hydroxylated rutile SnO2(110) (4.7 terminal and 4.7 bridging OH per nm²), tricarbonyl(trimethylenemethane)ruthenium adsorbed on a full inhibitor layer of (dimethylamino)trimethylsilane (bound by SiMe3(NMe2) + H* → SiC3H9* + C2H7N; 2.3 per nm²), less one molecule per cell,, A = 1.29 nm², P = 10 Pa
functional: transition-state theory on r²SCAN+rVV10
remark: not checked against measurements; sensitive to the slab's thickness; with estimated vibrations
log10 of the equilibrium fractional coverage by the intact molecule, ignoring reactions (250 °C): -7.6

bare Cu(111), H2O adsorbed on a full inhibitor layer of thiophene (bound by thiophene → C4H3S* + ½ H2; 4.7 per nm²), 1.48 nm² cell, gas at 10 Pa
functional: transition-state theory on optB88-vdW//r²SCAN+rVV10
remark: r2SCAN+rVV10 missed its lab check on layers' densities and losses; includes a rearrangement of the surface; the reference surface relaxed to a lower form
log10 of the equilibrium fractional coverage by the intact molecule, ignoring reactions (250 °C): -8.6

bare TiN(100), TiBr4 adsorbed, 1.16 nm² cell
functional: optB88-vdW//r²SCAN+rVV10
remark: not checked against measurements
molecular adsorption energy (negative if bound): -3.95 eV

hydroxylated monoclinic HfO2(-111), with 2.3 terminal OH and 2.3 bridging OH per nm², butanethiol adsorbed, 1.31 nm² cell
functional: ωB97M-V//r²SCAN+rVV10
remark: not checked against measurements
molecular adsorption energy (negative if bound): -1.27 eV

a-SiO2 with a surface OH coverage of 4.1 per nm², reaction O-[C10H23Si]* + Ru(EtCp)2 → O-Ru(EtCp)* + [C10H23Si]EtCp (Ru(EtCp)2 = bis(ethylcyclopentadienyl)ruthenium) at a full inhibitor layer of (dimethylamino)dimethyl(octyl)silane (bound by SiMe2(nOct)(NMe2) + H* → SiC10H23* + C2H7N; 2.8 per nm²), cell footprint 1.45 nm²
functional: optB88-vdW//r²SCAN+rVV10
remark: not checked against measurements; a structure isn't fully relaxed; from a constrained structure, not a true saddle; one patch of a glass that a learned potential made; the slab has a lower form
transition-state energy (relative to the separated reactants): 4.14 eV
activation barrier (from the adsorbed state): 5.58 eV

H-terminated 4H-SiC(0001) (one H per surface Si atom), reaction Si-H* + Ru(PhEt)(Et-chd) → Si-Ru(PhEt)(Et-chd·H)* (Ru(PhEt)(Et-chd) = (1-ethyl-1,4-cyclohexadiene)(ethylbenzene)ruthenium), A = 0.98 nm², P = 10 Pa
functional: transition-state theory on r²SCAN+rVV10
remark: this method missed its lab check on sticking probabilities; a lower path may exist; crowded by its periodic images; its electronic state is in doubt; on the hexagonally stacked one of this polytype's two terraces; the path was followed in a higher electronic state; the product can fall back, so it assumes a further step that takes 1 s; the saddle may be that of another motion; with estimated vibrations
log10 of the net rate per site in s⁻¹, ignoring competing reactions (150 °C): -28.5
log10 of the net rate per site in s⁻¹, ignoring competing reactions (250 °C): -23.1
log10 of the net rate per site in s⁻¹, ignoring competing reactions (350 °C): -19.4
log10 of the net rate per site in s⁻¹, ignoring competing reactions (450 °C): -17.3

bare W(110), reaction Hf(NEtMe)4 → C12H31HfN4* + H* (by C-H scission; Hf(NEtMe)4 = tetrakis(ethylmethylamido)hafnium) at a full inhibitor layer of aniline (bound by aniline → C6H6N* + ½ H2; 2.7 per nm²), less one molecule per cell,, 1.48 nm² cell, gas at 10 Pa
functional: transition-state theory on optB88-vdW//r²SCAN+rVV10
remark: not checked against measurements; an unconfirmed saddle; with estimated vibrations
Arrhenius activation energy of the reaction from the adsorbed state (250 °C): 0.44 eV
log10 of the rate constant of the reaction from the adsorbed state in s⁻¹ (250 °C): 5.2
log10 of the reverse rate constant in s⁻¹ (250 °C): 4.8
log10 of the reaction probability per collision (250 °C): -2.9

amorphous Si3N4 with 4.3 NH2 and 4.3 NH per nm², reaction N-[C6H12BO2]* + Ru(EtCp)2 → N-Ru(EtCp)* + [C6H12BO2]EtCp (Ru(EtCp)2 = bis(ethylcyclopentadienyl)ruthenium) at a full inhibitor layer of pinacolborane (bound by HBpin + H* → BC6H12O2* + H2; 1.7 per nm²), less one molecule per cell,, 1.16 nm² cell
functional: r²SCAN+rVV10
remark: not checked against measurements; from a constrained structure, not a true saddle; its edge-sharing tetrahedra may be unusually reactive; one patch of a glass that a learned potential made; the slab has a lower form
transition-state energy (relative to the separated reactants): 5.08 eV
activation barrier (from the adsorbed state): 6.20 eV